Simulation summary

rev-vdW-DF2//r2SCAN+rVV10 predicts that the reaction Sn(CH3COO)* + F* + CH3COOH(g) → Sn(CH3COO)2* + HF(g) at a top Sn atom (originally bonded to 6 F) on (001) SnF4 (cell area 1.65 nm²) (remark: not checked against measurements) has a ligand uptake energy (negative = exothermic) of 0.07 eV.
LDA on r2SCAN+rVV10 geometries gives a zero-bias MIM junction of FE Hf0.5Zr0.5O2(001) (Pca2_1) with Mo(110) on both sides (monodomain layer 8 cation planes thick, ordered cation sublattice, abrupt junctions, bcc Mo strained to be commensurate with the layer, P measured from cubic fluorite, N-rich upper interface (1/2 extra per outermost cation), polarized away from it) (remark: not checked against measurements) an out-of-plane electric field Ez inside the film (negative if antiparallel to P) of 0.8 MV/cm.